Task: estimate the r2SCAN result for VW3Ir4 [Imm2].
Answer: mean separation ⟨d⟩ between tungsten and its 11 closest neighbors 2.722 Å